Relaxed structures from a DFT study of SiH4 adsorbed on Si-terminated C54-TiSi2(111) precovered with 7.3 Cl per nm²

They can include metastable forms and reference structures, such as a clean host or a free molecule. Learned potentials proposed many of the starting structures, and made any amorphous part.

A slab (Cl10H4Si49Ti24), relaxed in rev-vdW-DF2 with the first 30 atoms held:
87
Lattice="11.8869 0 0 -3.2621 11.4608 0 0 0 25" pbc="T T F"
Si 0.07 2.651 6
Si 6.014 2.651 6
Si 2.945 6.471 6
Si 8.889 6.471 6
Si -0.123 10.292 6
Si 5.82 10.292 6
Si 3.042 1.896 6.934
Si 8.986 1.896 6.934
Si -0.026 5.716 6.934
Si 5.917 5.716 6.934
Si 2.849 9.536 6.934
Si 8.792 9.536 6.934
Ti 5.072 0.384 7.256
Ti 11.016 0.384 7.256
Ti 2.004 4.204 7.256
Ti 7.947 4.204 7.256
Ti -1.065 8.024 7.256
Ti 4.879 8.024 7.256
Ti -0.968 3.448 8.19
Ti 4.975 3.448 8.19
Ti 1.907 7.269 8.19
Ti 7.85 7.269 8.19
Ti -1.162 11.089 8.19
Ti 4.782 11.089 8.19
Si 1.062 1.936 8.512
Si 7.005 1.936 8.512
Si 3.937 5.757 8.512
Si 9.88 5.757 8.512
Si 0.868 9.577 8.512
Si 6.812 9.577 8.512
Si 9.903 1.204 9.442
Si 6.862 5.041 9.402
Si -2.113 8.808 9.444
Si 3.837 8.836 9.428
Si 3.985 1.192 9.457
Si 0.945 5.035 9.483
Si 2.91 3.441 9.708
Si 8.837 3.47 9.689
Si 5.78 7.268 9.685
Si 2.739 11.067 9.71
Si 8.648 11.107 9.694
Si -0.1 7.253 9.82
Si 5.911 2.681 10.537
Si -0.028 2.661 10.585
Si 8.762 6.518 10.561
Si 2.85 6.434 10.655
Si 5.732 10.368 10.656
Si -0.149 10.369 10.752
Ti 4.93 4.943 11.017
Ti -1.123 4.968 11.036
Ti 1.851 8.842 11.016
Ti 7.705 8.79 11.015
Ti 1.981 1.159 11.1
Ti 7.885 1.174 11.067
Ti 5.03 0.38 11.918
Ti 10.89 0.363 11.949
Ti 1.95 4.226 11.933
Ti 7.747 4.18 11.947
Ti 4.735 8.014 11.902
Si -2.255 10.171 11.884
Ti -1.188 7.853 12.033
Si 9.78 2.72 12.057
Si 6.758 6.533 12.108
Si 3.801 10.33 12.135
Si 3.968 2.652 12.195
Si 1.929 7.008 12.767
Si -0.021 3.083 12.971
Si 8.993 6.24 13.01
Si 6.314 2.39 13.073
Si 0.098 5.698 13.199
Si 0.989 9.374 13.202
Si 6.419 9.392 13.268
Cl 1.091 0.261 13.548
Cl 9.591 0.022 14.067
Cl 3.217 3.788 14.058
Cl 3.737 7.107 14.068
Cl 1.159 11.235 14.308
Cl 8.475 4.635 14.447
Cl -0.699 8.685 14.396
Cl 7.23 8.604 15.061
Cl 6.48 2.119 15.173
Cl -0.114 5.421 15.282
H 3.941 10.05 15.379
H 2.1 8.914 16.478
Si 3.431 9.557 16.691
H 4.378 8.556 17.254
H 3.278 10.71 17.623
